Formula & Symmetry & Functional & Calculated band-gap energy [eV] \\
\hline
orthorhombic Al$_{4}$NP$_{2}$As & Pmm2 & r2SCAN+SOC & 1.18 \\
tetragonal Ni$_{6}$MnZr & P4/mmm & PBEsol+DMFT & 0.00 \\